DFT results

MnFe3PtNi3 (P4mm), (110) surface, 5.5 Å film | r2SCAN | electronic density of states near the Fermi level (within about 0.2 eV): 0.772 states/eV per atom | spin polarization near the Fermi level: -47.80 % | largest on-site spin moment: 4.146 Bohr magnetons
Ti2Pt6CuAg3 (Cm) | PBEsol+DMFT | calculated band-gap energy: 0.00 eV